1. In3Ga2As5 (I-4m2), on the lattice of In3Ga2P5: HSE06 calculated band gap 1.25 eV
2. LaNiGe (P4/nmm): HSE06 calculated band gap 0.00 eV
3. 4H-germanium: HSE06 calculated band gap 0.55 eV
4. GeS2 (Fdd2): HSE06 calculated band gap 3.65 eV [measured: GeS2 (amorphous): optical gap = 3.15 eV]
5. HgZn3Te2S2 (Cm): HSE06 calculated band gap 1.13 eV
6. InAl2As3 (I-4m2): HSE06 calculated band gap 1.88 eV
7. half-Heusler TiPtGe (F-43m), -3% biaxial strain parallel to (110): GW (G0W0 from PBE) calculated band gap 1.09 eV
8. manganese aluminum (MnAl) (P4/mmm), under 10 GPa pressure: BEEF-vdW calculated band gap 0.00 eV
9. LiOsF6 (R-3): DD-PBE0 calculated band gap 6.65 eV
10. Hf4PtPd (P4/mmm), uniaxial [001] strain of -2.4%: PBEsol calculated band gap 0.00 eV
11. V5Si (Cmmm), at 1.5 GPa: r²SCAN calculated band gap 0.00 eV
12. CaGe2Te3 (Immm): HSE06 calculated band gap 1.08 eV
13. SrIrRhS6 (P312): HSE06 calculated band gap 0.00 eV
14. Lu2AsBi (R-3m), +2.4% biaxial strain parallel to (0001): HISS calculated band gap 0.00 eV
15. HfPd2Si (P63/mmc): r²SCAN calculated band gap 0.00 eV
16. Be2SnSiAs4 (I-4), +0.8% biaxial strain parallel to (110): HSE06 calculated band gap 1.26 eV